formula, symmetry, system, theory, remark, result
Mg2GeSiN4, "Pc, #7", "neutral Ge antisite on the Mg site (site 2 of 2), 32-atom host supercell, chemical potentials taken from the elemental phases", r2SCAN, doubtful: it includes the strain energy of another functional's geometry, energy of formation 4.6 eV
Ga2InAsP2, "Cc, #9", -, WC, doubtful: it includes the strain energy of another functional's geometry, mixing energy relative to Ga3AsP2 and In3AsP2 in the Cc structure 11.62 meV per atom
ordered Ga0.5Al0.5N, "R3m, #160", -, PBEsol, -, lattice parameter a 3.138 Å; lattice constant c 15.37 Å; mass density 4.741 g/cm3; average nearest-neighbor distance 1.905 Å; minimum distance between any two atoms 1.889 Å
InScSi2O7, "C2, #5", "neutral Sc self-interstitial, 33 atoms/cell", PBE, -, total spin magnetic moment of the cell 1 Bohr magnetons; maximum local spin moment 0.254 Bohr magnetons
ordered CdSe0.2Te0.8(0 1 0) surface, "R3m, #160", 9.3 Å thick layer, PBE, -, ionisation energy 5.4 eV
TiHfAs2Br2, "Pm, #6", -, HSEsol, -, calculated band gap 1.6 eV
GeSi4C, P3m1, -, LDA, -, density of states N(E) averaged over approximately EF ± 0.4 eV 0.137 states/eV per atom
TiMoN2, P-3m1, "(10-10) surface, 9.9 Å film", PBE, -, density of states N(E) averaged over approximately EF ± 0.2 eV 0.443 states/eV per atom
Al4RuMo(1 0 0) surface, "Cmmm, #65", 6.8 Å thick layer, PET-OMAD-S (machine-learned potential), -, surface energy σ 1.9 J/m2
PbSnMgBr6, "P312, #149", -, PET-MAD-S 1.6+D3(BJ) (machine-learned potential), -, enthalpy of formation -1.3 eV/atom
NiPtCo(0 0 1) surface, "P2/m, #10", 6.4 Å thick layer, PBE, -, surface energy σ 1.3 J/m2
ordered Ge1.5Si1.5N4, "Pm, #6", "neutral Si vacancy defect (site 2 of 3), 28 atoms/cell", PBEsol+D3(BJ), -, total spin magnetic moment of the cell 3.969 Bohr magnetons; maximum local spin moment 0.356 Bohr magnetons
Zr6CO, "P312, #149", -, MACE-MPA-0 (machine-learned potential), -, V/N 19 Å³/atom
WTi, "Cmmm, #65", -, r2SCAN+SOC, -, density of states N(E) averaged over approximately EF ± 0.2 eV 1.248 states/eV per atom; ⟨vF⟩ 4.126 10⁵ m/s
GaTiSb(1 0 0) surface, "Fdd2, #43", 3.9 Å thick layer, rev-vdW-DF2, -, vacuum work function 4.6 eV
Re2WO9, "P4/mmm, #123", -, PBEsol, -, density of states N(E) averaged over approximately EF ± 0.4 eV 0.157 states/eV per atom
SiGe3N4O2, "P1, #1", -, PBE, -, bulk modulus B 87 GPa
InTl(1 1 0) surface, "Imma, #74", 8.4 Å thick layer, PBE, -, vacuum work function 3.8 eV
Zn2Cd4S3Se3, "P3m1, #156", "substitutional As impurity at the S site (next to 1 Cd and 3 Zn), 1-in-9 replacement", PBE+D4, doubtful: it includes the strain energy of another functional's geometry, substitution energy E_sub 2.3 eV
NiRe3, -, "thin (0001)-oriented layer, thickness ≈ 9 Å, Pt substituted for the outermost Ni", PW91, -, density of states N(E) averaged over approximately EF ± 0.2 eV 0.623 states/eV per atom
Ga3P2N, "Cmc2_1, #36", -, MACE-MPA-0 (machine-learned potential), -, transverse acoustic velocity vT in polycrystalline form 2.935 km s⁻¹; Debye temperature derived from elastic moduli 375.1 K
InGaAlP3, P3m1, "(11-20) surface, 5.9 Å film", WC, -, ionisation energy 5.4 eV
HfSTe, P3m1, "sheet, 2 layers", PBE+D3(BJ), -, cleaving energy 0.5 J/m2
CuTi2, "I4/mmm, #139", "substitutional Au impurity at the Cu site, with 20% gold", r2SCAN, -, density of states N(E) averaged over approximately EF ± 0.4 eV 0.657 states/eV per atom